DFT results

The reaction aniline → NHPh* + H* (by N-H scission) on pristine NiAl(110) (lateral cell area 0.92 nm², under 10 Pa of gas) was studied in transition-state theory on r2SCAN+rVV10 (remark: this method missed its lab check on sticking probabilities; assumes that the H is carried off), where its log10 of the net rate per site in s⁻¹, ignoring competing reactions (150 °C) equals 1.2, its log10 of the net rate per site in s⁻¹, ignoring competing reactions (250 °C) equals 0.9, its log10 of the net rate per site in s⁻¹, ignoring competing reactions (350 °C) equals 0.7 and its log10 of the net rate per site in s⁻¹, ignoring competing reactions (450 °C) equals 0.6. the dissociation of adsorbed MoOCl into adsorbed MoCl and O on Mo(110) was studied in harmonic transition-state theory on rev-vdW-DF2 (remark: this method missed its lab check on barriers), where its log10 of the forward rate constant in s⁻¹ (200 °C) equals 7.4, its log10 of the forward rate constant in s⁻¹ (300 °C) equals 8.3, its log10 of the forward rate constant in s⁻¹ (400 °C) equals 9.0 and its log10 of the backward rate constant in s⁻¹ (300 °C, per site at unit coverages) equals 8.1. Within HSE06 on r2SCAN geometries, an O atom (bonded to 2 In and 1 Ga; 3.59 Å from the defect) at an O vacancy holding two H (charge +2; as one H on metal and a hydroxyl; the missing O was bonded to 2 In, 1 Ga and 1 Zn; nearest metals Ga at 1.8 Å, In at 2.2 Å, Zn at 2.5 Å, In at 2.5 Å and In at 3.6 Å) in amorphous indium gallium zinc oxide with an atomic ratio of In:Ga:Zn = 2:3:1 (remark: such values missed their lab check; a learned potential made the glass) is found to have a quadrupole coupling C_Q of ¹⁷O of 6.12 MHz. Within rev-vdW-DF2//r2SCAN+rVV10, the reaction N-H* + SiH2(NEt2)2 → N-SiH2(NEt2)* + HNEt2 (first ligand exchange) on β-Si3N4(0001) with 6.0 surface NH2 and 6.0 surface NH species per square nanometre (lateral cell area of 1.50 nm²) (remark: not checked against measurements) is found to have an adsorption energy before reaction (negative if bound) of -0.56 eV, a reaction energy (from the separated reactants to the separated products) of -0.40 eV, a reaction energy (from the separated reactants to the separated products, at the best site found) of -0.43 eV, a reaction energy (from the separated reactants to the adsorbed products, before desorption) of -0.70 eV and a desorption energy of the gaseous product of 0.29 eV. the gas-phase reaction GeCl4(SMe2) → GeCl4 + Me2S was studied in r2SCAN-D4//PBE0-D3(BJ) (remark: not checked against measurements; a ligand is only loosely held), where its bond dissociation enthalpy at 298 K equals 11.6 kJ/mol. the reaction InCl(OH)(g) + e⁻ → In(OH)(g) + Cl⁻(g) was studied in PBE0-D3(BJ)//ωB97X-D3(BJ) (remark: not checked against measurements), where its thermochemical threshold energy at 0 K equals -1.44 eV. Within HSE06 on r2SCAN geometries, an O atom (bonded to 1 In, 2 Ga and 1 Zn at 1.94 to 2.19 Å) in amorphous indium gallium zinc oxide with an atomic ratio of In:Ga:Zn = 3:1:2 (non-defective cell, melt-quench realization 2) (remark: such values missed their lab check; a learned potential made the glass) is found to have a quadrupole coupling C_Q of ¹⁷O of -3.32 MHz. Within r2SCAN meta-GGA, an O atom (bonded to 3 In; 2.82 Å from the defect) at interstitial H (charge -1; as H on metal; nearest metals In at 1.8 Å, In at 2.0 Å, In at 3.1 Å, In at 3.4 Å and In at 3.4 Å) in amorphous In2O3 (remark: not checked against measurements; a learned potential made the glass; usually not the lowest form at this charge; includes a lasting rearrangement of the glass; without the cell's charged background, about 0.2 eV higher per unit of positive charge; with the core hole its sign may differ) is found to have an initial-state O 1s binding-energy shift (relative to its element's mean in the defect-free film) of -0.27 eV and an initial-state O 1s binding-energy shift (relative to the same atom without the defect) of -0.01 eV. gaseous HfMeF⁺ (doublet, cation of: fluoro(methyl)hafnium) was studied in ωB97X-D3(BJ), where its Hf-C distance equals 2.119 Å, its Hf-F distance equals 1.836 Å and its C-Hf-F angle equals 103 degrees. A Zn atom (bonded to 4 O; 3.18 Å from the defect) at an O vacancy (charge +2; the missing O was bonded to 2 In and 1 Ga; nearest metals In at 2.5 Å, In at 2.6 Å, Ga at 2.6 Å, Ga at 3.2 Å and Zn at 3.2 Å) in amorphous InGaZnO4 (cooled at 3 K/ps) was studied in r2SCAN meta-GGA (remark: such values missed their lab check; a learned potential made the glass), where its quadrupole coupling C_Q of ⁶⁷Zn equals -19.0 MHz and its field-gradient asymmetry η equals 0.63. Within r2SCAN+rVV10, a freestanding 6-cation-layer (100) slab cleaved from bulk C2/m β-Ga2O3 (indexed with a = 12.2 Å, b = 3.0 Å, c = 5.8 Å, (2×1) slab, each surface with 4 adsorbed H2O per 35 Å²) (remark: not checked against measurements) is found to have a spacing between cation layers 1 and 2 (counted from the surface, mean of both faces) of 2.976 Å, a spacing between cation layers 2 and 3 (counted from the surface, mean of both faces) of 2.979 Å and a spacing between cation layers 3 and 4 (counted from the surface, mean of both faces) of 2.967 Å. Within transition-state theory on r2SCAN+rVV10, the reaction O-H* + SiMe3Cl → O-SiMe2Cl* + CH4 (first ligand exchange) on alpha-cristobalite SiO2 (101) surface, single silanol coverage 4.9 /nm² (lateral cell area of 1.63 nm²) (remark: this method missed its lab check on barriers; a lower path may exist; other bonds change too) is found to have a log10 of the rate constant of crossing the barrier in s⁻¹ (from the adsorbed state, 300 °C) of -3.9 and a log10 of the rate constant of crossing the barrier in s⁻¹ (from the adsorbed state, 400 °C) of -1.6. Within HSE06 on r2SCAN geometries, an H atom (neighbours Zn at 1.69 Å (which has 3 O), In at 1.87 Å (5 O); nearest O at 2.41 and 2.51 Å) at interstitial H (charge -1; as H on metal; nearest metals Zn at 1.7 Å, In at 1.9 Å, Zn at 2.6 Å, Zn at 2.8 Å and Zn at 3.2 Å) in amorphous In-Zn oxide (In:Zn = 1:3) (remark: such values missed their lab check, which had only other elements; a learned potential made the glass; usually not the lowest form at this charge) is found to have a quadrupole coupling C_Q of ²H of 0.062 MHz and a field-gradient asymmetry η of 0.38. H2 adsorbed on a full inhibitor layer of butanal (bound by butanal + H* → C4H9O*; 3.0 per nm²) on hydroxylated m-ZrO2(-111) with 4.5 bridging OH/nm² (slab cell with a surface area of 1.33 nm²) was studied in r2SCAN+rVV10 (remark: the reference surface relaxed to a lower form), where its shortest distance from the molecule's H to the surface's H equals 2.11 Å and its net Bader charge of the adsorbed molecule equals 0.00 e. Within r2SCAN meta-GGA, a vacancy on the arsenic sublattice (V_As) in zincblende BAs (ground-state configuration in each charge state) (remark: the same atoms are lower as another defect; not checked against measurements) is found to have a relaxation volume (charge +1, Fermi level at the valence band top) of -1.2 Å³, a relaxation volume (charge +1, Fermi level at the conduction band bottom) of -2.3 Å³, a slope of the formation energy with tensile biaxial strain in the (001) plane (charge +1, Fermi level at the valence band top) of 16 meV/% and a slope of the formation energy with tensile strain under uniaxial stress along [110] (charge +1, Fermi level at the valence band top) of 8 meV/%. Within PBEsol (partly with r2SCAN force constants) + T-matrix and Boltzmann transport, a barium dopant on a carbon site (Ba_C) in zincblende SiC (1E20 defects/cc, defect charge +4, free-carrier scattering off) (remark: the same calculation in r2SCAN missed its lab check on dopants that give free carriers; the defect's scattering is probably a little low; from a small supercell, whose images affect the defect strongly) is found to have a lattice thermal conductivity at 200 K of 163 W/(m K), a lattice thermal conductivity at 400 K of 117 W/(m K) and a lattice thermal conductivity at 600 K of 90.9 W/(m K). Within rev-vdW-DF2, an ordered monolayer of the thiol C4H10S (R-SH → RS* + ½ H2, R = butyl) on adsorbate-free Ru(0001) surface (coverage 3.97 molecules nm⁻², 1 per surface cell) (remark: this kind of calculation missed its lab check; such tilts were far too large) is found to have a tilt of the tails from the surface normal of 47 degrees. the gas-phase reaction TaH(NMe2)4 → Ta(NMe2)3 + HNMe2 was studied in r2SCAN-D4//PBE0-D3(BJ) (remark: not checked against measurements; the saddle lies below the separated products), where its activation enthalpy at 298 K (one step) equals 202.7 kJ/mol. Within rev-vdW-DF2//r2SCAN+rVV10, the reaction Cl* + H* → HCl(g) (recombinative desorption) at neighbouring atoms of two dimers in one row (Si-Cl and Si-H) on H-terminated Si0.5Ge0.5(001)-(2×1) apart from the reaction site, pseudomorphically strained to Si (−2.0%) (lateral cell area of 2.36 nm²) (remark: not checked against measurements; one random arrangement of the alloy) is found to have a reaction energy (to the separated products) of 3.15 eV, a reaction energy (to the adsorbed products, before desorption) of 2.87 eV and a desorption energy of the gaseous product of 0.28 eV. Within ωB97X-D3(BJ), gaseous YH⁺ (doublet, cation of: yttrium monohydride) is found to have a Hirshfeld charge on the Y atom of 1.18 e, a Hirshfeld charge on the H atom of -0.18 e, a Hirshfeld spin population on the Y atom of 1.00 and a Hirshfeld spin population on the H atom of 0.00. an O vacancy near the interface of amorphous HfO2 on amorphous In3GaZn2O8 (2.5 Å into the amorphous In3GaZn2O8 from interface 1, at a site bonded to 3 In + 1 Zn) was studied in r2SCAN meta-GGA (remark: one site in one model; shallow levels aren't counted; a lower structure may be missing), where its stable charge across the gap of amorphous In3GaZn2O8 equals 2 e. Within rev-vdW-DF2//r2SCAN+rVV10, TaCl5 adsorbed on Cu(111) (clean surface) (slab cell with a surface area of 0.88 nm²) (remark: this method missed its lab check on desorption) is found to have a molecular adsorption energy (negative if bound) of -0.98 eV. A vacancy on the titanium sublattice (V_Ti) in rutile TiO2 (charge 0, spin 1, about C1 symmetry, nucleus: Ti with 6 O at 1.80 to 2.06 Å, 4.04 Å from the atom with the most spin) was studied in PBEsol on HSE06 geometries (remark: the state is in doubt; the sign means little, as η is near 1), where its quadrupole coupling eQVzz/h of ⁴⁷Ti equals -23.6 MHz. Within rev-vdW-DF2, CH3N(CH2)CH3* on Al-terminated RuAl(100) is found to have a net Bader charge on the adsorbate of -0.89 e, a work function change on adsorption (one adsorbate per 1.07 nm²) of -0.43 eV and a highest harmonic wavenumber of the adsorbate of 3004 cm-1.